First-principles data

a shorted capacitor of polar (Pca21) HfO2 (001) between IrAl(110) electrodes, 8 cation planes thick, CsCl-type IrAl strained to fit the film, abrupt single-domain model, polarization counted from cubic fluorite, at the interface that the polarization points toward | r²SCAN+rVV10 (remark: not checked against measurements) | density of atomic contacts across the interface between film-side Hf and electrode-side Ir: 12.7 per nm² | min. contact length (film Hf to electrode Ir): 2.76 angstrom | average contact length d_avg from hafnium in the film to iridium in the electrode: 3.09 angstrom | density of atomic contacts across the interface between film-side Hf and electrode-side Al: 14.0 per nm² | min. contact length (film Hf to electrode Al): 2.91 angstrom | average contact length d_avg from hafnium in the film to aluminum in the electrode: 3.13 angstrom